* a random wurtzite Al0.667In0.333N alloy: DFT-r2SCAN average Bader charge of Al 2.49 e, average Bader charge of In 1.56 e, average Bader charge of N -2.18 e